First-principles data

formula & space group & method & ΔE$_{f}$ [eV/atom] \\
\hline
AgBiTe3 & R-3m & r2SCAN+D4 & -0.09 \\
monoclinic cesium thallium titanium oxide Cs$_{4}$Tl$_{2}$Ti$_{2}$O$_{7}$ & P2$_{1}$/c & r²SCAN & -2.20 \\